Computed values

crystal; symmetry; functional; result
Ti4Ir5In; P4/mmm; DFT (r2SCAN); "ε_2^inter(0.5 eV) 53; ε_2^inter(0.75 eV) 38; ε_2^inter(1 eV) 27; ε_2^inter(1.25 eV) 17; ε_2^inter(1.5 eV) 14; ε_2^inter(2 eV) 18"
Cs4HTeCl; I4mm; r²SCAN+rVV10; in-plane (ab) hole effective mass 1.6 m₀
NaAg2Bi3S6; C2/m; DFT (r2SCAN); "nearest-neighbour Ag–S distance 2.78 Å; nearest-neighbour Bi–S distance 2.78 Å; nearest-neighbour Na–S distance 2.86 Å"
V3OF7; C2221; r²SCAN+U; "electron effective mass along a 4.2 m₀; conduction-band effective mass along c 5.2 m₀; m_e* along b 32 m₀"
C7H3Br2NO; P-1; hybrid DFT (HSE06); calculated VBM–CBM gap 4.3 eV
ZnPt3O6; Cmmm; DFT (r2SCAN); "conduction-band effective mass along c 1.4 m₀; m_e* along b 3.2 m₀; electron effective mass along a 3.2 m₀"
In2Ga9Sn; P4/mmm; DFT (r2SCAN); cell volume per atom 20 A^3/atom
V12MnGa3; Pmmm; DFT (r2SCAN); "V 3d contribution to N(E_F) in states per eV per V atom 1.01; Mn 3d contribution to N(E_F) in states per eV per Mn atom 0.36; Ga 4s contribution to N(E_F) in states per eV per Ga atom 0.016; Ga 4p contribution to N(E_F) in states per eV per Ga atom 0.17"
Ca2Ni2Sn; Immm; DFT (r2SCAN); "Ca 3d contribution to N(E_F) in states per eV per Ca atom 0.28; Ni 3d contribution to N(E_F) in states per eV per Ni atom 0.71; Sn 5s contribution to N(E_F) in states per eV per Sn atom 0.026; Sn 5p contribution to N(E_F) in states per eV per Sn atom 0.85"
NbFe4Pt; F-43m; DFT (r2SCAN); "L* (CIELAB colour) 81; CIELAB a* 0.00; CIELAB b* (+ yellow, − blue) 2; C* 2"
C15H9BrCl2O; P-1; r²SCAN+rVV10; "Br 4p electron count per atom (filled states) 5.0; Br 4p-band center vs. VBM (occupied states) -2.23 eV; Cl 3p electron count per atom (filled states) 5.0; Cl 3p-band center vs. VBM (occupied states) -3.18 eV"
Ce3Ni4Si4; Immm; DFT (r2SCAN); "mean atoms-in-molecules (AIM) charge on Ce 1.50 e; mean atoms-in-molecules (AIM) charge on Ni -0.68 e; mean atoms-in-molecules (AIM) charge on Si -0.44 e"